{"compound": "Cd2TeSe", "space_group": "P-4m2, No. 115", "method": "LDA", "highest zone-centre vibration of the computed cell [cm⁻¹]": 181.4, "energy of mixing from CdSe and CdTe in the F-43m structure [meV/atom]": 14.25}
{"compound": "CsKAg2O2", "space_group": "Immm", "method": "LDA", "highest zone-centre vibration of the computed cell [cm⁻¹]": 533.6, "energy of mixing from CsAgO and KAgO in the I4/mmm structure [meV/atom]": 24.12}
{"compound": "Pt4Ag4Mg3Pb", "space_group": "Pmm2, No. 25", "method": "MACE-MPA-0 (machine-learned potential)", "highest zone-centre vibration of the computed cell [cm⁻¹]": 261.6}
{"compound": "Na3LiC2O6", "space_group": "Cm, No. 8", "method": "PBEsol", "highest zone-centre vibration of the computed cell [cm⁻¹]": 1473}
{"compound": "B1 strontium oxide", "method": "rigid-ion Morse (force field)", "highest zone-centre vibration of the computed cell [cm⁻¹]": 428.4}
{"compound": "antiperovskite rubidium auride oxide", "space_group": "Pm-3m, No. 221", "method": "MACE-MPA-0 (machine-learned potential)", "highest zone-centre vibration of the computed cell [cm⁻¹]": 149.3}
{"compound": "zinc-blende aluminum arsenide", "method": "LAK", "highest zone-centre vibration of the computed cell [cm⁻¹]": 392.9}
{"compound": "zinc-blende cadmium telluride", "method": "MACE-MPA-0 (machine-learned potential)", "highest zone-centre vibration of the computed cell [cm⁻¹]": 128.1}
{"compound": "Sr3Zr2SnO9", "space_group": "Cmmm, No. 65", "method": "PBE", "highest zone-centre vibration of the computed cell [cm⁻¹]": 788.6}
{"compound": "Y2TaNbO8", "space_group": "C222", "method": "MACE-MPA-0+D3(BJ) (machine-learned potential)", "highest zone-centre vibration of the computed cell [cm⁻¹]": 800.7}
{"compound": "B1 zinc oxide", "method": "PBEsol+D3(BJ)", "highest zone-centre vibration of the computed cell [cm⁻¹]": 474.5}
{"compound": "Cs2PtCl3F3", "space_group": "Fmm2", "method": "PBEsol", "highest zone-centre vibration of the computed cell [cm⁻¹]": 545.2}